Simulation summary

Formula  Space group  Case  Method  Energy difference ΔE with respect to the unstrained lattice [meV/atom]  Mean in-plane stress (negative in compression) [GPa]
Sr2HfPtO6  C2/m  +3% biaxial strain in the (001) plane, other dimensions held  DFT-PBEsol  26.15  10.27
ordered Cd0.4Zn0.6S0.6Se0.4  Imm2  (010) biaxial strain, ε = +2%  DFT-r2SCAN  6.528  2.249